compound & case & method & remark & minimum energy thermochemically required for the reaction at 0 K [eV] \\
\hline
gas-phase dissociative electron attachment e⁻ + S(OH)(OEt) → S(OEt) + OH⁻ & - & PBE0-D3(BJ)//ωB97X-D3(BJ) & not checked against measurements & 1.46 \\
electron-impact ion-pair formation from gas-phase InH$_{2}$I giving InH$_{2}$⁺ and I⁻ & - & B2GP-PLYP-D3(BJ)//ωB97X-D3(BJ) & not checked against measurements & 6.84 \\
gas-phase ion-pair formation e⁻ + BH(NMe3) → B(NMe3)⁺ + H⁻ + e⁻ & - & ωB97M-V//ωB97X-D3(BJ) & not checked against measurements; a ground state's spin is unsure & 7.98 \\
the gas-phase dissociative ionization e⁻ + MgH(NMe2) → MgH + NMe2⁺ + 2 e⁻ & - & ωB97M-V//ωB97X-D3(BJ) & not checked against measurements; a ground state's spin is unsure; the ion is taken intact, though it has a lower isomer & 11.78 \\
gas-phase dissociative electron attachment e⁻ + GaEtCl2 → GaEtCl⁻ + Cl & - & CCSD(T)//ωB97X-D3(BJ) & not checked against measurements & 2.48 \\
the gas-phase ion-pair formation e⁻ + RhCp(CO)(CNMe) → Rh(CO)(CNMe)⁺ + Cp⁻ + e⁻ & CNMe: methyl isocyanide & PBE0-D3(BJ)//ωB97X-D3(BJ) & not checked against measurements; a ground state's spin is unsure & 8.61 \\
gas-phase dissociative electron attachment e⁻ + Ru(MeCp) → Ru + MeCp⁻ & - & B2GP-PLYP-D3(BJ)//ωB97X-D3(BJ) & not checked against measurements; an atom's spin-orbit lowering may be too small & 1.76 \\
the gas-phase dissociative electron attachment e⁻ + SnMe(NMe2) → Sn(NMe2)⁻ + CH3 & - & PBE0-D3(BJ)//ωB97X-D3(BJ) & not checked against measurements & 1.68 \\
gas-phase dissociative electron attachment e⁻ + GaMe(OH)2 → GaMe(OH)⁻ + OH & - & ωB97M-V//ωB97X-D3(BJ) & not checked against measurements & 3.09 \\
Fe⁺ + I + 2e⁻ channel of gas-phase FeI electron ionization & - & CCSD(T)//ωB97X-D3(BJ) & not checked against measurements; includes a large, rough spin-orbit shift; a ground state's spin is unsure & 9.97 \\
gas-phase dissociative ionization e⁻ + SiHMe2Cl → SiHMe2⁺ + Cl + 2 e⁻ & - & B2GP-PLYP-D3(BJ)//ωB97X-D3(BJ) & not checked against measurements & 11.54 \\
gas-phase dissociative ionization e⁻ + tBuCl → CH3CClCH3⁺ + CH3 + 2 e⁻ & parent molecule: tert-butyl chloride & CCSD(T)//ωB97X-D3(BJ) & - & 10.98 \\
the gas-phase dissociative ionization e⁻ + Mo(PF3)2 → Mo(PF3) + PF3⁺ + 2 e⁻ & - & r2SCAN-D4//ωB97X-D3(BJ) & not checked against measurements; a ground state's spin is unsure & 12.66 \\
gas-phase ion-pair formation e⁻ + IrMe(CO) → IrMe⁻ + CO⁺ + e⁻ & - & ωB97M-V//ωB97X-D3(BJ) & not checked against measurements & 15.12 \\
electron-impact fragmentation of IrCl2Br2 gas into the cation IrCl2Br⁺ and the atomic anion Br⁻ & - & ωB97M-V//ωB97X-D3(BJ) & not checked against measurements; a ground state's spin is unsure & 7.95 \\
ionizing electron–WCl$_{4}$(OH) collision producing WCl$_{4}$ + OH⁺ + 2e in the gas phase & - & PBE0-D3(BJ)//ωB97X-D3(BJ) & not checked against measurements & 16.41 \\
reaction MoCl$_{2}$(CO)(g) + e⁻ → MoCl$_{2}$⁻(g) + CO⁺(g) + e⁻ & - & CCSD(T)//ωB97X-D3(BJ) & not checked against measurements; a ground state's spin is unsure & 12.52 \\
C$_{2}$F$_{5}$⁻ formation through loss of neutral CH$_{3}$ in DEA to gaseous CF$_{3}$CF$_{2}$CH$_{3}$ & parent molecule: 1,1,1,2,2-pentafluoropropane & B2GP-PLYP-D3(BJ)//ωB97X-D3(BJ) & not checked against measurements & 2.34 \\
gas-phase dissociative ionization e⁻ + WF5(NHMe) → WF5⁺ + NHMe + 2 e⁻ & - & r2SCAN-D4//ωB97X-D3(BJ) & not checked against measurements & 12.13 \\
gas-phase dissociative electron attachment e⁻ + BH2(NHMe) → BH(NHMe)⁻ + H & - & CCSD(T)//ωB97X-D3(BJ) & not checked against measurements & 4.50 \\
gas-phase dissociative electron attachment e⁻ + GaMe2(NCO) → GaMe(NCO) + CH3⁻ & - & PBE0-D3(BJ)//ωB97X-D3(BJ) & not checked against measurements & 3.19 \\
gas-phase dissociative electron attachment e⁻ + GaMe2(SiH3) → GaMe2 + SiH3⁻ & - & CCSD(T)//ωB97X-D3(BJ) & not checked against measurements & 1.60 \\
the gas-phase dissociative ionization e⁻ + GaCl(NEt2) → GaCl⁺ + NEt2 + 2 e⁻ & - & r2SCAN-D4//ωB97X-D3(BJ) & not checked against measurements & 10.67 \\
BH$_{2}$⁻ formation through loss of neutral AsH$_{3}$ in DEA to gaseous BH$_{2}$(AsH$_{3}$) & - & B2GP-PLYP-D3(BJ)//ωB97X-D3(BJ) & not checked against measurements; a ground state's spin is unsure; the neutral has a lower form & 0.87 \\
gas-phase DI channel e⁻ + IrOCl2 → 2e⁻ + IrCl2⁺ + O & - & r2SCAN-D4//ωB97X-D3(BJ) & not checked against measurements & 14.37 \\
the gas-phase ion-pair formation e⁻ + ReO2F2 → ReOF2⁺ + O⁻ + e⁻ & - & PBE0-D3(BJ)//ωB97X-D3(BJ) & not checked against measurements; a ground state's spin is unsure & 13.79 \\
gas-phase dissociative ionization e⁻ + Al(iBu) → Al + iBu⁺ (rearranged) + 2 e⁻ & - & CCSD(T)//ωB97X-D3(BJ) & not checked against measurements & 9.40 \\
e + Ni(CO)$_{4}$ → CO + Ni(CO)$_{3}$+ + 2e (dissociative ionization, gas phase) & - & CCSD(T)//ωB97X-D3(BJ) & not checked against measurements; a large triples correction & 9.50 \\
the gas-phase dissociative ionization e⁻ + Ta(O)H(OiPr)2 → Ta(O)H(OiPr)⁺ + OiPr + 2 e⁻ & - & ωB97M-V//ωB97X-D3(BJ) & not checked against measurements & 12.76 \\
dissociative electron attachment to gas-phase AuCl yielding Cl⁻ and Au & - & B2GP-PLYP-D3(BJ)//ωB97X-D3(BJ) & not checked against measurements & -0.67 \\
the gas-phase dissociative ionization e⁻ + GeMe3(SiMe3) → GeMe3 + SiMe3⁺ + 2 e⁻ & - & B2GP-PLYP-D3(BJ)//ωB97X-D3(BJ) & not checked against measurements & 9.44 \\
process e⁻ + Co(SiCl$_{3}$) → Co⁻ + SiCl$_{3}$ (DEA, gas phase) & - & r2SCAN-D4//ωB97X-D3(BJ) & not checked against measurements & 1.66 \\